Computed values

PBEsol + dilute-defect thermodynamics with r2SCAN vibrations gives interstitial Ni (Ni_i) in Ni2Si (Pnma) (nickel split-interstitial pair centered on an nickel lattice site, approx. ⟨001⟩-oriented) (remark: not checked against measurements) a log10 of the equilibrium defect concentration per lattice site at 400 °C in the stoichiometric crystal of -21.9, a log10 ceq (per lattice site) at 400 °C, Ni-rich by 0.2 at.% of -20.3 and a log10 ceq (per lattice site) at 400 °C, Si-rich by 0.2 at.% of -26.3.